Computed values

Ca₂Rh₃AlSi₄ (space group P4̄m2, no. 115) / r²SCAN / Bader partial charge averaged over Ca sites 1.39 e / Bader partial charge averaged over Rh sites -1.43 e / Bader partial charge averaged over Al sites 1.84 e / Bader partial charge averaged over Si sites -0.08 e
Y₄AgTe₃ (space group Cmmm, no. 65) / r²SCAN+rVV10 / Bader partial charge averaged over Ag sites -2.04 e / Bader partial charge averaged over Y sites 1.66 e / Bader partial charge averaged over Te sites -1.53 e